Computed values

We ran TASK on CuTi4Al5 (P4/mmm) (+0.75% shear strain between [001] and [110]) and found that its computed band-gap energy is 0.0 eV.
When CuRhAl12 (R-3) is calculated with MACE-MPA-0 (machine-learned potential), the volume per atom is 16 A^3/atom.
We ran optPBE-vdW on CdO (Pm-3m) and found that its electronic DOS in a window of about ±0.2 eV centered on the Fermi energy is 0.417 states/eV per atom and its average electron speed at the Fermi level is 1.399 10⁵ m/s.
We ran r2SCAN on GaYAg2GeO6 (#5) (under 6 GPa) and found that its direction-averaged hole mass m_h (harmonic mean) is 2.384 mₑ.